* tetragonal Ir3PtAl4 in P4/mmm, no. 123, point defect V_Ir^{×} (next to 8 Al, 5 Ir and 1 Pt), pure-element reservoirs, 32-atom supercell: DFT-r2SCAN defect formation energy 1.99 eV
* orthorhombic Y4Pd3Ge in Pmm2, no. 25, point defect V_Pd^{×} (site 2 of 3), pure-element reservoirs, 32-atom supercell: MACE-MPA-0 (machine-learned potential) defect formation energy 2.16 eV
* Sc6AsP2Sb3 in C2/m, neutral Sb-on-P antisite, 36-atom cell, from the pure elements: r2SCAN+D3(BJ) (remark: doubtful: it includes the strain energy of another functional's geometry) defect formation energy 1.25 eV
* rhombohedral MgCd5S2Se4 in R3, no. 146, point defect V_Cd^{×} (next to 4 Se), pure-element reservoirs, 24-atom supercell: r2SCAN+D3(BJ)-ATM defect formation energy 4.02 eV
* tetragonal Ba2Pt4NiGe3 in P-4m2, no. 115, point defect V_Ge^{×} (5-fold site), pure-element reservoirs, 30-atom supercell: DFT (LDA) (remark: doubtful: it includes the strain energy of another functional's geometry) defect formation energy 1.90 eV
* trigonal Au3CuSn4 in P-3m1, no. 164, point defect V_Au^{×} (site 4 of 4), pure-element reservoirs, 48-atom supercell: DFT-PBEsol defect formation energy 0.52 eV
* MgZrTiO5 in Cm, neutral Zr vacancy (site 2 of 2), 48-atom cell, from the pure elements: r2SCAN+D3(BJ)-ATM defect formation energy 17.09 eV
* orthorhombic Ta3W13 in Amm2, no. 38, point defect C_i^{×}, Ta-rich limit, 32-atom supercell: DFT-HSE06 (remark: doubtful: it includes the strain energy of another functional's geometry) defect formation energy 1.07 eV
* Zr2Cu2Ga3 in P21/m, neutral Ga-on-Zr antisite (9-fold site), 28-atom cell, from the pure elements: DFT-HSE06 (remark: doubtful: it includes the strain energy of another functional's geometry) defect formation energy 3.13 eV
* MgCd2Hg2S5 in Imm2, neutral Cd vacancy (site 2 of 2), 30-atom cell, from the pure elements: DFT-PBEsol (remark: doubtful) defect formation energy 3.89 eV
* cubic TiNbZn4 in F-43m, no. 216, point defect Ti_Nb^{×}, pure-element reservoirs, 24-atom supercell: PET-MAD-S 1.6 (machine-learned potential) defect formation energy -0.04 eV
* cubic TaPdCu4 in F-43m, no. 216, point defect Pd_Ta^{×}, pure-element reservoirs, 24-atom supercell: MACE-MPA-0 (machine-learned potential) defect formation energy 0.36 eV